First-principles data

Q: What does HSE03+SOC give for the (11-20) facet of CaCuSb (P6_3/mmc) (film thickness 4.4 Å) (remark: doubtful: it includes the strain energy of another functional's geometry)?
A: The surface formation energy is 0.80 J/m^2.